First-principles data

crystal & symmetry & case & functional & remark & result \\
\hline
α-quartz SiO2 & P3221 & S on O's site next to S on O's site, charge +2, atom: S with 1 S at 2.13 Å and 2 Si at 2.21 to 2.32 Å, part of the defect & r2SCAN ΔSCF & such values missed their lab check, which had only other elements & initial-state part of the S 2p shift (relative to S on O's site at charge 0) 4.78 eV \\
diamond cubic elemental silicon & - & complex of substitutional S and substitutional Zn, charge 0, atom: S with 3 Si at 2.34 Å and 1 Zn at 2.61 Å, part of the defect & r2SCAN ΔSCF & such values missed their lab check, which had only other elements; one k-point can split like atoms by about 0.3 eV & initial-state part of the S 2p shift (relative to S on Si's site at charge 0) 0.23 eV \\